Within GW (G₀W₀@PBEsol), ordered Y₃Sc₀.₅In₀.₅N₄ in P2/m (ε = +1.6% along [100], all other strain components zero) is found to have a calculated band gap of 1.13 eV. C₂N₂O₃ in Pnma was studied in evGW@r2SCAN, where its calculated band gap equals 7.70 eV.